DFT results

rutile (O2Ti), Tc_Ti, charge 0, spin 3/2, about D2h symmetry, nucleus: Ti with 6 O at 1.93 to 2.00 Å, 2.98 Å from the atom with the most spin, mean of 2 alike; HSE06 hybrid DFT (remark: not checked against measurements); nuclear quadrupole coupling constant CQ of ⁴⁷Ti: -18.5 MHz; EFG asymmetry parameter η: 0.86
4H-CSi (#186), (Ti_Si–S_C) defect complex, 4H polytype, charge +1, spin 1/2, on the quasi-cubic site of C and the quasi-cubic site of Si, about Cs symmetry, nucleus: Ti with 4 C at 1.97 to 2.40 Å, 1 S at 2.39 Å and 1 Si at 2.64 Å, part of the defect and with the most spin; DD-PBE0 on HSE06 geometries (remark: not checked against measurements; not fully relaxed); nuclear quadrupole coupling constant CQ of ⁴⁷Ti: 39.6 MHz
tetragonal O3SrTi, Ru_Ti, charge +2, spin 1, about C1 symmetry, nucleus: Ti with 6 O at 1.88 to 2.01 Å, 3.93 Å from the atom with the most spin; r2SCAN on HSE06 geometries (remark: not checked against measurements; some of the distortion may be the host's own); nuclear quadrupole coupling constant CQ of ⁴⁷Ti: 8.87 MHz
HfSiO4 (I41/amd), P on Si's site next to Ti on Hf's site, charge -2, spin 1/2, about C1 symmetry, nucleus: Ti with 7 O at 2.05 to 2.55 Å, part of the defect and with the most spin; HSE06 hybrid DFT (remark: not checked against measurements); nuclear quadrupole coupling constant CQ of ⁴⁷Ti: -42.3 MHz; EFG asymmetry parameter η: 0.71
monoclinic Ga2O3, (O_i–Ti_Ga) defect complex, charge 0, spin 1/2, on the Ga site with 6 O at a mean 2.00 Å, about C1 symmetry, nucleus: Ti with 7 O at 1.92 to 2.22 Å, part of the defect, 1.93 Å from the atom with the most spin; DD-PBE0 on HSE06 geometries (remark: not checked against measurements; this charge is never the stable one); nuclear quadrupole coupling constant CQ of ⁴⁷Ti: 26.9 MHz
MgO (Fm-3m), Sc on Mg's site next to Ti on Mg's site, charge +1, spin 1, about C2v symmetry, nucleus: Ti with 6 O at 2.13 to 2.16 Å, part of the defect and with the most spin; r2SCAN on HSE06 geometries (remark: not checked against measurements); nuclear quadrupole coupling constant CQ of ⁴⁷Ti: -30.6 MHz
monoclinic HfO2, (Li_i–Ti_Hf) defect complex, charge 0, spin 1/2, about C1 symmetry, nucleus: Ti with 7 O at 2.02 to 2.41 Å and 1 Li at 2.31 Å, part of the defect and with the most spin; PBEsol on HSE06 geometries (remark: not checked against measurements); nuclear quadrupole coupling constant CQ of ⁴⁷Ti: -50.5 MHz